First-principles data

r2SCAN with semicore states predicts that an In atom (bonded to 5 O at 2.05 to 2.22 Å) in amorphous phase of InGaZnO₄ (270 K/ps quench) (pristine, quenched model 1) (remark: such values missed their lab check, which had only other elements; a learned potential made the glass) has a ¹¹⁵In NQCC (C_Q) of -220 MHz.